Q: What does r²SCAN give for wurtzite GaN containing 33.3 at.% indium relative to total cations ((0001) film at +2% biaxial strain, one quasi-random Ga32In16N48 cell, lowest unconstrained path found for polarization reversal in 48 formula units) (remark: not checked against measurements)?
A: The activation barrier for ferroelectric switching is 94.5 meV per formula unit.